DFT results

At the HSE06 level, the complex formed by boron on the aluminum site and boron on the aluminum site in w-AlN (ground-state structure at each charge state q) (remark: not checked against measurements) shows a defect relaxation volume in charge state +1 at EF = E_VBM of -14.7 Å^3, a relaxation volume ΔV_rel of the +1 charge state, Fermi energy at the conduction band edge of -7.7 Å^3, a strain derivative of the defect formation energy, dE_f/dε, for biaxial tension in the (001) plane, q = +1, EF at the VBM of 352 meV/%, a strain sensitivity of the defect formation energy under [100] uniaxial tensile stress, signed minimum over orientations (q = +1, Fermi level at VBM) of 70 meV/% and a max. dE_f/dε over orientations (uniaxial stress ∥ [100], tensile ε > 0, q = +1, EF = E_VBM) of 190 meV/%.
According to r2SCAN, silver on the aluminum site in NiAl (No. 221) has a defect relaxation volume (216-site supercell) of 4.6 Å^3, a d_min(defect–Ni) of 2.60 Å and a Bader charge of the Ag defect atom of -0.46 e.